Calculated properties

N interstitial near the amorphous HfO$_2$/amorphous InGaZn$_4$O$_7$ interface, 0.6 Å into the amorphous HfO2 from interface 2, bonded to 3 O at charge +5, bonded to 1 Hf + 1 In + 1 O + 1 Zn at charge -1
functional: HSE06
remark: one site in one model; shallow levels aren't counted; includes a wider rearrangement of the stack; the defect moves or rebonds away from this site; its depth differs with its charge
most stable defect charge state with the Fermi energy at the amorphous InGaZn$_4$O$_7$ valence-band edge: 5 e
thermodynamically stable charge state for E$_F$ at the a-InGaZn$_4$O$_7$ CBM: -1 e